Computed values

formula	symmetry	case	method	remark	result
Cd2Zn3S2Se3	Cm	neutral Zn vacancy (next to 3 S and 1 Se), 30-atom cell	DFT-LDA	doubtful: the moment doesn't fit the electron count, so bands are partly filled on this k-mesh	net magnetic moment of the simulation cell (spin only) 0.552 μB; maximum spin magnetic moment on a single atom 0.120 μB
IrLi3O4	P-1	substitutional Mg on the Li site (site 1 of 2), 1 in every 18 substituted	GGA-PBEsol	doubtful	net magnetic moment of the simulation cell (spin only) 0.134 μB; maximum spin magnetic moment on a single atom 0.742 μB
Si	Ia-3	Ga substituting for Si, 1 in 64	GGA-PBEsol	doubtful	net magnetic moment of the simulation cell (spin only) 0.158 μB; maximum spin magnetic moment on a single atom 0.014 μB
Zn2Ba2O2SeTe	P3m1	substitutional I on the Se site, 1 in every 4 substituted	r2SCAN+D3(BJ)	doubtful: the moment doesn't fit the electron count, so bands are partly filled on this k-mesh	net magnetic moment of the simulation cell (spin only) 0.778 μB; maximum spin magnetic moment on a single atom 0.052 μB
Cs4TlCl5	I4	neutral Tl interstitial, 40-atom cell	WC	-	net magnetic moment of the simulation cell (spin only) 1 μB; maximum spin magnetic moment on a single atom 0.083 μB
Zn2AgCa2P3	P63/mmc	neutral missing Ag atom, cell size N_atoms = 48	r²SCAN	doubtful	net magnetic moment of the simulation cell (spin only) 0.250 μB; maximum spin magnetic moment on a single atom 0.041 μB
Cd3AsCl2Br	Pm	Te substituting for Cl (2-fold site), 1 in 8	mBEEF	-	net magnetic moment of the simulation cell (spin only) 0.996 μB; maximum spin magnetic moment on a single atom 0.495 μB
ordered AlTa0.5Nb0.5O4	Cm	substitutional Si on the Al site (site 1 of 2), 1 in every 8 substituted	GGA-PBEsol	doubtful	net magnetic moment of the simulation cell (spin only) 0.332 μB; maximum spin magnetic moment on a single atom 0.051 μB
ordered YSc0.75In0.25N2	R3m	neutral missing Sc atom (site 3 of 3), cell size N_atoms = 48	BEEF-vdW	doubtful: the moment doesn't fit the electron count, so bands are partly filled on this k-mesh	net magnetic moment of the simulation cell (spin only) 2.545 μB; maximum spin magnetic moment on a single atom 0.244 μB
BeCu2I4	I-42m	Mg substituting for Cu, 1 in 10	r²SCAN	-	net magnetic moment of the simulation cell (spin only) 1 μB
RuY7O12	P-1	widely separated impurity pair	r²SCAN	-	net magnetic moment of the simulation cell (spin only) 2 μB; maximum spin magnetic moment on a single atom 0.745 μB
plattnerite (PbO2)	-	substitutional Rh on the Pb site, 1 in every 8 substituted	GGA-PBEsol	doubtful: the moment doesn't fit the electron count, so bands are partly filled on this k-mesh	net magnetic moment of the simulation cell (spin only) 1.263 μB; maximum spin magnetic moment on a single atom 0.628 μB
chalcopyrite CuBSe2	I-42d	substitutional Ru on the Cu site, 1 in every 8 substituted	DFT-LDA	doubtful	net magnetic moment of the simulation cell (spin only) 0.325 μB; maximum spin magnetic moment on a single atom 0.215 μB
ZnCdMgSe3	P3m1	substitutional P on the Se site (next to 1 Cd and 3 Mg), 1 in every 12 substituted	r²SCAN	doubtful: the moment doesn't fit the electron count, so bands are partly filled on this k-mesh	net magnetic moment of the simulation cell (spin only) 0.778 μB; maximum spin magnetic moment on a single atom 0.290 μB
rocksalt AlN	-	substitutional Fe on the Al site, 1 in every 16 substituted	BEEF-vdW	-	net magnetic moment of the simulation cell (spin only) 5 μB; maximum spin magnetic moment on a single atom 3.791 μB
GaAl5As4Sb2	P3m1	Pb substituting for Al (site 2 of 5), 1 in 20	revPBE0	doubtful	net magnetic moment of the simulation cell (spin only) 0.000 μB; maximum spin magnetic moment on a single atom 0.000 μB
K2NaFeO3	Cmme	N substituting for O (next to 1 Fe), 1 in 12	mTASK	-	net magnetic moment of the simulation cell (spin only) 1 μB; maximum spin magnetic moment on a single atom 4.023 μB
In2YRbCl6	R3	neutral missing Cl atom (site 2 of 2), cell size N_atoms = 30	TASK	-	net magnetic moment of the simulation cell (spin only) 1 μB; maximum spin magnetic moment on a single atom 0.263 μB
Zn3S2Se	P3m1	substitutional As on the Se site, 1 in every 4 substituted	r²SCAN	doubtful: the moment doesn't fit the electron count, so bands are partly filled on this k-mesh	net magnetic moment of the simulation cell (spin only) 0.556 μB; maximum spin magnetic moment on a single atom 0.151 μB
NaBa3BiO6	R-3c	F substituting for O, 1 in 24	r2SCAN+D3(BJ)-ATM	-	net magnetic moment of the simulation cell (spin only) 1 μB; maximum spin magnetic moment on a single atom 0.179 μB
SrSnP2O8	P-3	neutral H interstitial, 36-atom cell	optB86b-vdW	-	net magnetic moment of the simulation cell (spin only) 1 μB; maximum spin magnetic moment on a single atom 0.433 μB
ordered Sn0.1Ge0.3Si0.6	Cm	neutral missing Si atom (site 6 of 6), cell size N_atoms = 30	mBJ	doubtful: the moment doesn't fit the electron count, so bands are partly filled on this k-mesh	net magnetic moment of the simulation cell (spin only) 0.606 μB; maximum spin magnetic moment on a single atom 0.085 μB
RuY6I10	P-1	neutral Ru on the I site (site 2 of 5), cell size N_atoms = 34	r²SCAN	-	net magnetic moment of the simulation cell (spin only) 1 μB; maximum spin magnetic moment on a single atom 0.164 μB
CoN2O2I	Pnma	S substituting for N (site 1 of 2), 1 in 16	DFT-LDA	-	net magnetic moment of the simulation cell (spin only) 1 μB; maximum spin magnetic moment on a single atom 0.299 μB